Within HSE06-D3(BJ)//r2SCAN+rVV10, the reaction SiMe2(nOct)(NMe2) → SiMe2(nOct)* + NMe2* (SiMe2(nOct)(NMe2) = (dimethylamino)dimethyl(octyl)silane) on amorphous Al2O3 with 7.2 OH per nm² (2.22 nm² cell) (remark: r2SCAN+rVV10 missed its lab check on barriers; a lower path may exist; one patch of a glass that a learned potential made; the slab has a lower form) is found to have a transition-state energy referenced to the reactants at infinite separation of 0.39 eV.